Calculated properties

rhombohedral Li4Y3UTe8 in R-3m, no. 166 / r²SCAN+rVV10 / distance to the next valence band of its spin: 0.00 eV